Computed values

Formula; Symmetry; Case; Method; Remark; Result; experimental value
Ta5ZrC3Si3; Cm; -; PBEsol; -; "mass density 11.03 g/cm^3; avg. NN distance rNN 2.264 Å; unit-cell edge length a 19.87 Å; length of lattice vector b 3.135 Å; cell length c 5.544 Å; angle between the a and c axes of the conventional cell 103.3 deg"; -
α-AlF₃; #167; -; PBEsol; -; "mass density 3.155 g/cm^3; avg. NN distance rNN 1.817 Å; unit-cell edge length a 4.934 Å; cell length c 12.58 Å; Al-site bond length averaged over the 6 nearest neighbours 1.817 Å"; density = 3.1 g/cm³ (trigonal), a = 4.92, c = 12.48 Å (D0_14)
4H-SiC; -; relaxed from P63mc polymorph 1; LDA; -; "mass density 3.269 g/cm^3; avg. NN distance rNN 1.875 Å; unit-cell edge length a 3.063 Å; cell length c 10.03 Å; minimum distance from Si to any other atom 1.874 Å"; density = 3.21 g/cm³ (4H), a = 3.081, c = 10.085 Å (4H)
In₃O₄; #227; -; PBE; -; "mass density 6.561 g/cm^3; avg. NN distance rNN 2.228 Å; unit-cell edge length a 9.386 Å; average distance from the In site to its first coordination shell 2.237 Å"; -
MoMnB₈; #10; -; PBEsol; -; "mass density 5.064 g/cm^3; avg. NN distance rNN 1.819 Å; unit-cell edge length a 4.777 Å; length of lattice vector b 2.937 Å; cell length c 5.548 Å; angle between the a and c axes of the conventional cell 90.11 deg"; -
TaMoSeSTe₂; #156; -; rev-vdW-DF2; -; "mass density 7.817 g/cm^3; avg. NN distance rNN 2.603 Å; unit-cell edge length a 3.456 Å; cell length c 13.21 Å; Ta-site bond length averaged over the 6 nearest neighbours 2.687 Å"; -
AgO₂; #63; -; PBE+D3(BJ); -; "mass density 6.470 g/cm^3; avg. NN distance rNN 2.031 Å; unit-cell edge length a 3.071 Å; length of lattice vector b 10.28 Å; cell length c 4.548 Å; Ag-site bond length averaged over the 6 nearest neighbours 2.160 Å"; -
Cu₂InGaTe₄; #82; -; PBEsol; doubtful; mass density 6.050 g/cm^3; -